Calculated properties

We ran r²SCAN on an H atom (neighbours Zn at 1.65 Å (which has 3 O), Ga at 1.96 Å (3 O); nearest O at 2.52 and 2.55 Å) at an O vacancy holding one H (charge -1; as H on metal; the missing O was bonded to 2 Ga and 1 Zn; nearest metals Ga at 1.4 Å, Ga at 1.4 Å, Zn at 1.9 Å, Ga at 3.8 Å and In at 3.8 Å) in low-density amorphous InGaZnO4 (5.24 g/cm³) (remark: such values missed their lab check, which had only other elements; a learned potential made the glass; metals trap two of the electrons, and in HSE06 such forms are almost never as stable as charge +1) and found that its quadrupole coupling C_Q of ²H is 0.041 MHz and its field-gradient asymmetry η is 0.57.